Calculated properties

compound & case & method & remark & shift in the O K-edge absorption threshold with respect to the same atom without the defect [eV] & O K-edge absorption centroid shift relative to the same atom without the defect [eV] \\
\hline
amorphous InGaZnO4 & O atom (neighbours Ga at 1.89 Å (which has 4 O), Zn at 1.98 Å (4 O), Zn at 2.07 Å (4 O), In at 2.24 Å (5 O); 3.23 Å from the defect) at an O vacancy (charge +2; the missing O was bonded to 1 In, 1 Ga and 1 Zn; nearest metals Zn at 2.0 Å, Ga at 2.3 Å, In at 2.5 Å, Ga at 3.1 Å and Ga at 3.3 Å) & r²SCAN with a full core hole & such values missed their lab check; a learned potential made the glass & 0.30 & 0.02 \\